{"formula": "monoclinic ScAlN2", "sg": "C2/m, monoclinic", "case": "P_N defect (site 1 of 4), 1 in 16", "xc": "r²SCAN", "unit-cell edge length a [Å]": 13.62, "length of lattice vector b [Å]": 3.095, "lattice parameter c [Å]": 10.29, "average distance from the dopant site to its 6 nearest neighbors [Å]": 2.373, "relative change in mean atomic volume [%]": 5.912}
{"formula": "tetragonal Mg2Cd3Se5", "sg": "I-4m2, tetragonal", "xc": "r²SCAN", "unit-cell edge length a [Å]": 4.291, "lattice parameter c [Å]": 30.17}
{"formula": "beta-PtAl(110) slab", "case": "8.6 Å film", "xc": "PET-OMat-S (machine-learned potential)", "specific surface energy [J/m²]": 0.9}
{"formula": "tetragonal PuRu2Si2(100) slab", "sg": "I4/mmm, tetragonal", "case": "6.1 Å film", "xc": "GGA-PBEsol", "net magnetization [μB/atom]": 1.0}
{"formula": "orthorhombic In3Se2", "sg": "Fdd2, orthorhombic", "xc": "GGA-PBEsol", "density of electronic states g(E) within roughly 0.4 eV on either side of the Fermi level [states/eV per atom]": 0.249}
{"formula": "monoclinic NaHf2ZrO6", "sg": "Cm, monoclinic", "xc": "vdW-DF", "density of electronic states g(E) within roughly 0.4 eV on either side of the Fermi level [states/eV per atom]": 0.275}
{"formula": "HfZrS2Se2", "sg": "Cm", "case": "sheet, 2 layers", "xc": "HSE06+D3", "average nearest-neighbor distance [Å]": 2.579, "geometric thickness (center to center of the outermost atoms) [Å]": 9.441, "average interlayer distance d [Å]": 6.196}
{"formula": "Ta2MnFe", "sg": "P4/mmm", "case": "(110) surface, 4.3 Å film", "xc": "PBEsol+SOC", "net magnetization [μB/atom]": 0.3}
{"formula": "monoclinic AlVNb2O8", "sg": "Cm, monoclinic", "xc": "r²SCAN", "average distance from Al to its 6 nearest neighbors [Å]": 1.926, "average distance from V to its 6 nearest neighbors [Å]": 1.996}
{"formula": "monoclinic VSnS4", "sg": "P2_1/c, monoclinic", "case": "v_S (q = 0) defect (next to 1 S and 1 V), 24-atom cell", "xc": "r²SCAN", "density of electronic states g(E) within roughly 0.4 eV on either side of the Fermi level [states/eV per atom]": 0.345, "near-EF spin polarization [%]": 62.79, "net spin magnetic moment per cell [μ_B]": 6.042, "max. atomic spin moment ms [μ_B]": 1.758}
{"formula": "cubic LaYNiCu(110) slab", "sg": "F-43m, cubic", "case": "7.3 Å film", "xc": "PET-OMat-S (machine-learned potential)", "specific surface energy [J/m²]": 0.8}
{"formula": "YHBrI", "sg": "P63mc", "case": "sheet, 3 layers", "xc": "rVV10", "remark": "doubtful", "ionization potential (IP) [eV]": 5.8}
{"formula": "ScTi3", "sg": "Cmcm", "xc": "GGA-PBEsol", "formation energy from the elements [eV/atom]": 0.1}
{"formula": "hexagonal CaCu2Al(10-10) slab", "sg": "P6_3/mmc, hexagonal", "case": "7.3 Å film", "xc": "N12", "density of electronic states g(E) within roughly 0.2 eV on either side of the Fermi level [states/eV per atom]": 0.654}
{"formula": "Sc7Rh2Se2", "sg": "Imm2", "xc": "GGA-PBEsol", "V/N [A^3/atom]": 20}
{"formula": "orthorhombic SrMgPtGa2", "sg": "Imm2, orthorhombic", "xc": "r²SCAN", "density of electronic states g(E) within roughly 0.2 eV on either side of the Fermi level [states/eV per atom]": 0.509}
{"formula": "monoclinic SiSSe", "sg": "C2/m, monoclinic", "case": "As_S defect, 10% As", "xc": "evGW@r2SCAN", "calculated largest energy gap near the Fermi level [eV]": 2.724, "calculated E_gap (HOMO-LUMO) [eV]": 2.724}
{"formula": "rhombohedral NaCd4As3(11-20) slab", "sg": "R-3m, rhombohedral", "case": "8.9 Å film", "xc": "GGA-PBEsol", "density of electronic states g(E) within roughly 0.2 eV on either side of the Fermi level [states/eV per atom]": 0.056}
{"formula": "orthorhombic Nb2W2Ge3Si5", "sg": "Pmm2, orthorhombic", "xc": "vdW-DF-cx", "density of electronic states g(E) within roughly 0.4 eV on either side of the Fermi level [states/eV per atom]": 0.274}
{"formula": "monoclinic BiInTe3", "sg": "Cm, monoclinic", "xc": "HSE06+D3(BJ)", "remark": "doubtful", "V/N [A^3/atom]": 31}
{"formula": "trigonal CuPd6AuSn4(10-10) slab", "sg": "P-3m1, trigonal", "case": "3.9 Å film", "xc": "MACE-MPA-0 (machine-learned potential)", "specific surface energy [J/m²]": 0.8}
{"formula": "MnPd4Zn3", "sg": "Pmmm", "xc": "r²SCAN", "density of electronic states g(E) within roughly 0.4 eV on either side of the Fermi level [states/eV per atom]": 0.251, "near-EF spin polarization [%]": -15.65, "Hill shear modulus [GPa]": 58.06, "isotropic Young's modulus in the Voigt–Reuss–Hill (VRH) scheme [GPa]": 154.8, "max. atomic spin moment ms [μ_B]": 4.263, "ν_VRH": 0.333}
{"formula": "tetragonal Ti3Fe4Ga(110) slab", "sg": "P4/mmm, tetragonal", "case": "10.3 Å film", "xc": "SOGGA", "vacuum work function [eV]": 4.6}
{"formula": "CuH6N2Br", "sg": "C2/c", "case": "Te substituting for Br, 25% Te", "xc": "r²SCAN", "net spin magnetic moment per cell [μ_B]": 1, "max. atomic spin moment ms [μ_B]": 0.228}